## an S vacancy with added NH near the interface of amorphous HfO2 on monolayer MoS2, 1.5 Å into the monolayer MoS2 from interface 1
TASK results
remark: one site in one model; shallow levels aren't counted; the passivant doesn't stay bonded at the defect; includes a wider rearrangement of the stack
stable charge with the Fermi level at the VBM of monolayer MoS2: 2 e
stable charge with the Fermi level at the CBM of monolayer MoS2: 0.00 e

## near-interfacial H_i defect in the a-Al2O3/single-layer MoS2 heterostructure, 0.4 Å into the monolayer MoS2 from interface 2, bonded to 1 S at charge +1, bonded to 1 S at charge -1
HSE06+D3(BJ) results
remark: one site in one model; shallow levels aren't counted
stable charge with the Fermi level at the VBM of monolayer MoS2: 1 e
stable charge with the Fermi level at the CBM of monolayer MoS2: -1 e